Computed values

[GAM] ScInF4 [P-1, #2], Ti_Sc, 1 of 6 replaced (remark: doubtful): theoretical widest gap near the Fermi level = 1.594 eV
[HISS] D019 WCo3, Bi_Co, 1 of 18 replaced (remark: doubtful: the cells may be in different spin or electronic states, so their differences needn't come from the stated change): density of states within about 0.4 eV of the Fermi level = 0.361 states/eV per atom, spin polarisation near the Fermi level = 22.94 %
[rVV10] ordered W0.25Mo0.75Se2 [P-6m2, #187], Sc_W, 1 of 4 replaced (remark: doubtful): net spin moment of the cell = 0.164 μB, largest spin moment on one atom = 0.024 μB
[r²SCAN] YCo2BGe(100) surface [I4mm, #107], film 5.6 angstroms in thickness: work function = 4.15 eV
[r²SCAN] Hg3Zn3Se2Te4 [Cm, #8], Vac_Se (q = 0) (site 1 of 2), 36-atom cell, μi = μi(pure element): formation energy = 1.74 eV
[HSE06] SiC2N4 [Pn-3m, #224], Au_Si, 1 of 8 replaced: substitution energy = 11.26 eV
[r2SCAN0] MgZrGe2O7 [C2, #5], H_i (q = 0), periodic cell with 33 atoms: theoretical widest gap near the Fermi level = 4.613 eV, theoretical gap between filled and empty levels = 4.613 eV, net spin moment of the cell = 1 μB, largest spin moment on one atom = 0.682 μB
[r²SCAN] Cs5KS6 [Amm2, #38]: mean distance from Cs to its 6 nearest neighbours = 3.542 Å
[r²SCAN] TiPd2Zn3 [P4mm, #99]: magnetic moment = 0.11 μB/atom
[HISS] NiRe2O8 [P-3m1], sheet, 1 layer: hole mass (harmonic mean over directions) = 2.111 m_e, largest spin moment on one atom = 1.787 μB
[r²SCAN] Pt2NiCu3, (001) film, about 11 Å thick (on the ordered crystal's own axes), with Fe for the outermost Cu: theoretical band gap = 0.00 eV
[GGA-PBEsol] Ti4C2SbP [P-6m2, #187]: bulk modulus = 170 GPa
[r²SCAN] Ta2V3Mo [R-3m]: formation energy = -0.18 eV/atom
[r²SCAN] InGa3N2As2 [P3m1], (11-20) surface, 5.4 Å film: electron affinity = 4.41 eV
[r²SCAN] Sc6Ga2N(111) surface [Fm-3m, #225], film 5.0 angstroms in thickness: mean distance to the nearest neighbour = 2.363 Å, distance between the film's outermost nuclei = 2.628 Å, shortest distance between two atoms = 2.186 Å
[PET-OMAD-S+D3(BJ) (machine-learned potential)] ordered Hf0.5Zr0.5S2 [C2/c, #15]: formation energy = -1.71 eV/atom
[vdW-DF3-opt1] TaMoS3Se [R3m, #160], Vac_Se (q = 0), periodic cell with 24 atoms (remark: doubtful: the cells may differ in a second way, such as a distortion that only some of them made, so their differences needn't come from the stated change): density of states within about 0.4 eV of the Fermi level = 0.472 states/eV per atom
[PET-OMat-S (machine-learned potential)] V4ZnAlC2 [P-6m2, #187]: bulk modulus = 155 GPa
[HSE06] Mn4GaC2As(11-20) surface [P-6m2, #187], film 4.4 angstroms in thickness: theoretical band gap = 0.00 eV
[PET-MAD-S 1.6 (machine-learned potential)] MgCdHg2Se4 [I-42m], Ag substituting for Cd, 1 in 4: substitution energy = 1.65 eV
[GGA-PBEsol] Ru5CoAl6 [P4/mmm, #123]: density of states within about 0.4 eV of the Fermi level = 0.708 states/eV per atom
[GGA-PBEsol] Na2Li2CaBi2(11-20) surface [R-3m, #166], film 12.3 angstroms in thickness: surface energy = 0.49 J/m2
[r2SCAN+rVV10] TiMnO4 [P21/c, #14], S_O (next to 1 Mn and 2 Ti), 1 of 24 replaced: net spin moment of the cell = 0.000 μB, largest spin moment on one atom = 2.583 μB
[HSEsol] Hf2CSe MAX phase(11-20) surface, film 8.5 angstroms in thickness: density of states within about 0.2 eV of the Fermi level = 0.423 states/eV per atom
[r2SCAN+rVV10+SOC] Pt8Sb [I4/mmm], neutral Pt vacancy (next to 10 Pt and 2 Sb), 27-atom cell, Sb-rich (remark: doubtful: it includes the strain energy of another functional's geometry): formation energy = 0.36 eV
[PET-MAD-S 1.6 (machine-learned potential)] Ti8In [I4/mmm, #139]: formation energy = -0.07 eV/atom
[r²SCAN] AlNbCN [P3m1, #156], Mo_Nb (next to 1 C and 4 N), 1 of 12 replaced: substitution energy = 1.33 eV
[PBEsol+DMFT] MnGa4Al [I4/mcm]: largest lasting moment of a d shell in the paramagnet = 1.256 μB, largest instantaneous moment of a d shell = 2.237 μB
[GGA-PBEsol] ordered Cd0.8Zn0.2Se0.2Te0.8(010) surface [Cm, #8], film 4.5 angstroms in thickness: electron affinity = 3.41 eV
[GGA-PBEsol] Cd6S5Se [P31m, #157]: theoretical widest gap near the Fermi level = 0.972 eV, theoretical gap between filled and empty levels = 0.972 eV
[HSE06] SrLa4Pt4(100) surface [I4/m, #87], film 9.5 angstroms in thickness: theoretical band gap = 0.00 eV
[MACE-MPA-0 (machine-learned potential)] Zr3Ti3CoSe2 [P-62m]: formation energy = -0.72 eV/atom